DFT results

Within HSE06 on r²SCAN geometries, a Ga atom (neighbours O at 1.78, 1.79 and 1.94 Å; nearest metal Ga at 2.70 Å; 1.83 Å from the defect) with the most spin in its sphere at an O vacancy with one H 2.1 Å away (charge 0; as H on metal; the missing O was bonded to 3 Ga; the metals nearest to the vacant site are Ga at 1.1 Å, Ga at 1.8 Å, Ga at 3.0 Å, Ga at 3.5 Å and Ga at 3.7 Å) in Ga2O3 (amorphous) (remark: not checked against measurements; a learned potential made the glass; this method's Ga and In couplings were 30 to 70% too small in two measured radicals; the isotropic part lacks core polarization; this form is never the stable one in HSE06) is found to have an isotropic ⁶⁹Ga hyperfine coupling of 1015 MHz, a principal ⁶⁹Ga hyperfine value (smallest in size) of 950 MHz, a principal ⁶⁹Ga hyperfine value (middle in size) of 958 MHz and a principal ⁶⁹Ga hyperfine value (largest in size) of 1138 MHz.